Simulation summary

We ran ωB97X-D3(BJ) on the gas-phase oxidative addition Ir(C2H4)Cp + N2H4 → Ir(C2H4)(NH2)2Cp and found that its Hirshfeld atomic charge q(Ir) in the product is 0.31 e.